Calculations on the reaction PH3(g) → PH2* + H* (dissociative adsorption; PH2 goes to the In atom and H to the As atom) at two bonded surface atoms (bare In and bare As) on clean InAs(110) (1.57 nm² cell) with r2SCAN+rVV10 yield a transition-state interatomic distance of the P–In bond made in the reaction of 2.58 Å, a transition-state interatomic distance of the H–As bond made in the reaction of 1.73 Å, a transition-state interatomic distance of the P–H bond broken in the reaction of 1.84 Å and a lower bound on the TS imaginary frequency of 812 cm^-1.